DFT results

a regular Si-Si bond with added NH near the interface of SiO2 on Si0.75Ge0.25(001) strained to Si, 1.6 Å into the Si0.75Ge0.25 from interface 1 by HSE06 (remark: one site in one model; shallow levels aren't counted; a lower structure may be missing) → charge state with the lowest formation energy at every Fermi level in the Si<sub>0.75</sub>Ge<sub>0.25</sub> gap 0.00 e